Computed values

Compound; Symmetry; Case; Functional; Result; experimental value
orthorhombic tin tungsten oxide SnWO₅; Pmc2₁; uniaxial [001] strain of +2%; DFT-r2SCAN; "lowest q = 0 optical phonon frequency ν_opt (minus sign if imaginary) 38.84 cm-1; ε∞ (isotropic average) 3.534; polarization-averaged long-wavelength refractive index 1.880"; -
rhombohedral indium aluminum nitride In₃AlN₄; R3m; -; CHGNet 0.3.0 (machine-learned potential); "Voigt–Reuss–Hill shear modulus 22.46 GPa; isotropic Young's modulus in the Voigt–Reuss–Hill (VRH) scheme 63.36 GPa; elastic tensor component C11 162.5 GPa; elastic tensor component C12 84.20 GPa; elastic tensor component C13 91.45 GPa; elastic tensor component C33 217.6 GPa"; -
cubic strontium titanium chromium oxide Sr₄TiCr₆O₁₆; I4̄3m; -; PBE+U; ΔEf -2.41 eV atom⁻¹; -
hexagonal cadmium(II) telluride; P6₂22; -; DFT-PBEsol; "Voigt–Reuss–Hill shear modulus 17.33 GPa; isotropic Young's modulus in the Voigt–Reuss–Hill (VRH) scheme 46.34 GPa; polycrystalline Poisson's ratio ν (Hill average) 0.337; longitudinal sound velocity vl (polycrystalline) 3.277 km s⁻¹; isotropic aggregate VS 1.625 km s⁻¹; elastic Debye temperature θD 174.1 K"; "CdTe (F-43m): shear modulus = 14.2 GPa, Poisson's ratio = 0.4, Debye temperature = 160.8 K (from elastic constants, limit T to 0 K); CdTe (zincblende, F-43m): Young's modulus = 37 GPa, longitudinal speed of sound = 3.4 km/s (300 K), transverse speed of sound = 1.7 km/s (300 K)"
monoclinic Zn₄Se₂STe; Pm; -1.5% equibiaxial strain in (010); PBE+D4; hole effective mass (harmonic mean over directions) 0.253 m₀; -
rhombohedral scandium indium nitride Sc₅In₂N₇; R3̄m; -; DFT-PBE; hole effective mass (harmonic mean over directions) 0.412 m₀; -
hafnium zirconium vanadium selenide HfZrVSe₆; -; isolated sheet, biaxially strained in plane by +2%; PET-OMat-S (machine-learned potential); "strain energy per atom 4.378 meV/atom; mean in-plane 2D stress (positive = tensile) 2.079 N/m"; -
Si2GeO6; C222; -; PBE0@PBE; calculated band gap Eg 7.43 eV; -
Hf4Al3; P6/mmm; -; PET-OMat-S (machine-learned potential); cell volume per atom 19.2 A^3/atom; -
tetragonal intermetallic ThGa₂; I4₁/amd; +1.6% (001) biaxial strain, out-of-plane dimension fixed; DFT-PBEsol; lowest q = 0 optical phonon frequency ν_opt (minus sign if imaginary) 48.88 cm-1; -
Bi2MgSnO6; P4/mmm; -; DFT-PBEsol; cell volume per atom 12.5 A^3/atom; -
cubic indium monophosphide; F4̄3m; -; DFT-PBE; bulk modulus B 60 GPa; bulk modulus = 72.5 GPa